Computed values

the reaction SiClN(C(CH3)(NCH(CH3)2))(CH(CH3)2)* → SiN(C(CH3)(NCH(CH3)2))(CH(CH3)2)* + Cl* on Co/Si-terminated CoSi(100) by RPBE//rev-vdW-DF2 => activation barrier from the adsorbed reactant 0.13 eV